Computed values

compound & symmetry & case & functional & remark & result & measured \\
\hline
MnP-type PtGe & Pnma & (100) surface, 8.7 Å film & PBE & - & surface energy γ 1.3 J m⁻² & - \\
wurtzite AlAs & P6$_3$mc, #186 & (11$\bar{2}$0) surface, 10.0 Å thick & rSCAN & - & electron affinity (EA) 3.8 eV & AlAs (F-43m): electron affinity = 3.5 eV (approximate value) \\
face-centered cubic Ru & - & (001) surface, 3.8 Å thick & LDA & doubtful: it includes the strain energy of another functional's geometry & surface energy γ 3.4 J m⁻² & - \\
Ti-Sn compound Ti$_5$Sn$_3$ & P6$_3$/mcm, #193 & neutral Sn-site vacancy, Sn-rich limit, 32-atom supercell & PBEsol & - & formation energy E$_f$ 3.7 eV & - \\